Calculated properties

1. Se1 Te5 Ti3 (space group P3m1, no. 156), shear strain of +4.5% between the [1-100] and [11-20] directions: LAK DOS within ~0.2 eV of EF 0.393 states/eV per atom
2. K1 Np2 Te6 (space group Immm, no. 71), (001)-plane biaxial strain: +3%: vdW-DF2 DOS within ~0.2 eV of EF 0.754 states/eV per atom, spin polarization around the Fermi energy 76.25 %
3. Ag3 Al1 Cu3 (space group R3m, no. 160): N12 DOS within ~0.2 eV of EF 0.264 states/eV per atom
4. Cu2 O4 Pd1 Pt1 (space group P2/m, no. 10), -3% axial strain in the [001] direction: optB88-vdW DOS within ~0.2 eV of EF 0.647 states/eV per atom
5. Al2 Pb1 Rb2 Sn1 (space group P4mm, no. 99): vdW-DF-C09 (remark: doubtful) DOS within ~0.2 eV of EF 0.186 states/eV per atom
6. Mn1 Ni3 S4 (space group P-43m, no. 215): DFT (LDA) DOS within ~0.2 eV of EF 0.511 states/eV per atom
7. bcc Nb, (110)-plane biaxial strain: +0.8%: DFT (r2SCAN) DOS within ~0.2 eV of EF 1.482 states/eV per atom, average Fermi velocity 5.724 10⁵ m/s, E_strained − E_unstrained 0.649 meV atom⁻¹, average in-plane stress (tensile positive) 1.153 GPa
8. Mo1 Nb2 Se4 Te2 (space group P-6m2, no. 187): rev-vdW-DF2 DOS within ~0.2 eV of EF 0.793 states/eV per atom
9. Ag2 Au4 Ca1 (space group I4/mmm, no. 139): DFT (PBEsol) DOS within ~0.2 eV of EF 0.326 states/eV per atom
10. Cd1 F6 Li1 Rb2 (space group Fm-3m, no. 225), (001)-plane biaxial strain: +0.5%: DFT (r2SCAN) DOS within ~0.2 eV of EF 0.732 states/eV per atom, E_strained − E_unstrained 0.055 meV atom⁻¹, average in-plane stress (tensile positive) 0.364 GPa
11. Y2W (space group I4/mmm), at 4 GPa: hybrid DFT (HSE06) DOS within ~0.2 eV of EF 1.235 states/eV per atom, average Fermi velocity 3.784 10⁵ m/s
12. Au6 Ni2 Ta1 (space group C2/m, no. 12): DFT (r2SCAN) DOS within ~0.2 eV of EF 0.381 states/eV per atom